Simulation summary

Within r2SCAN, InAu$_{2}$Ag$_{4}$NbTi$_{2}$ in P4/mmm is found to have an atomic volume of 17.7 A^3/atom.

VCoO$_{4}$ in P2/c was studied in r2SCAN+U, where its E$_{form}$ equals -1.78 eV/atom.

NaCl-type RaO was studied in r2SCAN, where its G-modulus equals 32 GPa and its modulus of elasticity in tension equals 84 GPa.

Within r2SCAN+rVV10, Fr$_{4}$SeCl$_{2}$ in Cmmm is found to have a crystal density of 4.91 g cm⁻³ and a formation energy ΔE$_{cp}$ relative to the most competing phases of 109 meV per atom.

CsTa3Te3 in P21/m was studied in rev-vdW-DF2, where its crystal density equals 8.20 g cm⁻³, its formation energy ΔE$_{cp}$ relative to the most competing phases equals 23 meV per atom and its DOS(E$_{F}$) equals 0.59 per eV per atom.

Nb3MoN4 in P-6m2 was studied in r2SCAN, where its E$_{form}$ equals -1.11 eV/atom.

Within r2SCAN0, Cs$_{6}$Lu$_{8}$O$_{18}$ in P$\bar{1}$ is found to have an E$_{form}$ of -2.78 eV/atom.

Sc$_{5}$Se$_{4}$S$_{2}$ in C2/m was studied in r2SCAN, where its G-modulus equals 51 GPa and its modulus of elasticity in tension equals 126 GPa.

Within r2SCAN+rVV10, ZnTeO$_{3}$ in Pbca is found to have a G-modulus of 29 GPa and a modulus of elasticity in tension of 75 GPa.

Cu6HfTaTe7I in R3m (temperature: 300, bands: hse06, carriers: electrons, doping: 19) was studied in strained cells' levels (r2SCAN, without spin-orbit coupling), where its deformation potential constant E$_{1}$ for electrons equals 0.7 eV.

Within r2SCAN, the (103) surface of Ni$_{2}$ThSi$_{2}$ in P4/nmm (spin polarization neglected) is found to have a work function of 3.98 eV.

The (100) surface of ordered Sn$_{0.5}$Ge$_{0.5}$Se$_{0.125}$S$_{0.875}$ in Pm was studied in r2SCAN+rVV10, where its γ$_{surf}$ equals 0.38 J m⁻².

Within a learned potential, harmonic, on a structure that the potential relaxed and DFT didn't, VMnCsO$_{4}$ in R$\bar{3}$ is found to have a MLIP-predicted lowest ω$_{opt}$(Γ) (< 0 if imaginary) of 58 cm-1, a MLIP highest zone-center phonon frequency without the non-analytical correction of 909 cm-1, a minimum phonon frequency over cell-doubling q-points with a machine-learned interatomic potential (negative values denote imaginary frequencies) of 17 cm-1, an imaginary soft-mode frequency from an ML potential (most negative value, 0 if none) of 0 cm-1, a maximum phonon frequency (machine-learning potential) of 913 cm-1 and an average phonon frequency from a machine-learning interatomic potential of 331 cm-1.

Measurements on Dy2O3 (Ia-3) find a formation enthalpy of -1866 kJ/mol (298 K). monoclinic Dy2O3 in C2/m was studied in r2SCAN, where its E$_{form}$ equals -3.88 eV/atom.

Be$_{7}$SiN$_{6}$ in R$\bar{3}$m was studied in r2SCAN, where its high-frequency dielectric constant ε$_{∞}$ (r2SCAN) equals 4.38.

ordered MgHf$_{1.5}$Ti$_{0.5}$CoNi$_{2}$Sb$_{3}$ in P3m1 was studied in r2SCAN, where its B$_{0}$ equals 124 GPa.

Within r2SCAN, Mg2SnGeP4 in I-4 is found to have a crystal density of 3.21 g cm⁻³, a formation energy ΔE$_{cp}$ relative to the most competing phases of 7 meV per atom and an atomisation energy per atom of 3.42 eV/atom.

Within Boltzmann equation in r2SCAN, Pt$_{5}$Pd$_{3}$Se$_{8}$ in Pm (temperature: 300, grain: 50) is found to have a direction-averaged lattice contribution to the thermal conductivity at 300 K from Boltzmann transport theory at the r2SCAN level of 11.93 W m-1 K-1, a r2SCAN BTE phonon thermal conductivity κ$_{ph}$ in the direction of poorest heat conduction at 300 K of 10.45 W m-1 K-1, a highest-to-lowest directional ratio of lattice thermal conductivity κ$_{l}$ at 300 K obtained by solving the BTE with r2SCAN force constants of 1.29, a mean ratio of phonon line width to phonon frequency at 300 K (DFT-BTE, r2SCAN) of 0.48 %, a relative coherence contribution to the lattice thermal conductivity at 300 K (BTE, r2SCAN) of 0.97 % and a r2SCAN orientationally averaged lattice thermal conductivity κ$_{lat}$ for 50 nm grains at 300 K of 3.6 W m-1 K-1.

Within r2SCAN, Mo$_{3}$HfO$_{8}$ in P3m1 is found to have a crystal density of 7.18 g cm⁻³, a formation energy ΔE$_{cp}$ relative to the most competing phases of 35 meV per atom and an atomisation energy per atom of 6.33 eV/atom.

CsAmO4 in P21/c was studied in r2SCAN, where its crystal density equals 6.75 g cm⁻³, its formation energy ΔE$_{cp}$ relative to the most competing phases equals 80 meV per atom and its atomisation energy per atom equals 4.33 eV/atom.

Sr4Sb2Te in I-42d (temperature: 300) was studied in r2SCAN+rVV10, where its κ$_{L}$,c(300 K) from DFT (r2SCAN) + phonon BTE equals 1.66 W m-1 K-1.

The (10-1) surface of Sr3La2O6 in C2/m was studied in r2SCAN, where its E$_{vac}$ − E$_{VBM}$ equals 3.93 eV.

The (10-12) surface of WSbI in P63mc was studied in r2SCAN+rVV10 (remark: may be polar), where its γ$_{surf}$ equals 0.35 J m⁻².

Within r2SCAN, BeHf$_{3}$B$_{4}$C in P$\bar{6}$m2 is found to have a B$_{0}$ of 247 GPa.